Computed values

According to r2SCAN, vacancy-mediated migration of Mn in NbAl3 in No. 139 (on Al's site, paired with a vacancy of Al) has a Bader charge of Mn (in the lowest state) of -0.17 e, a magnetic moment of Mn (in the lowest state) of 3.67 μB, a relaxation volume (in the lowest state) of -1.2 Å³, a shortest Mn-Al distance (in the lowest state) of 2.69 Å and a shortest Mn-Nb distance (in the lowest state) of 2.87 Å.
According to r2SCAN, a Mn dopant on a Zr site in ZrSi2 in No. 63 has a Bader charge of Mn of 0.72 e, a magnetic moment of Mn of 3.56 μB, a relaxation volume of -4.7 Å³ and a shortest Mn-Si distance of 2.63 Å.
At the r2SCAN level, Mn on Au's site in AuAl2 in Fm-3m shows a Bader charge of Mn of -2.38 e, a magnetic moment of Mn of 2.73 μB, a relaxation volume of -0.9 Å³ and a shortest Mn-Al distance of 2.55 Å.